DFT results

Within r2SCAN, the bcc Ta Σ3[11̄0](554̄)/(1̄1̄8) ATGB (remark: this method missed its lab check) is found to have a grain boundary energy of 0.7 J/m² and an excess volume per area of 0.07 Å.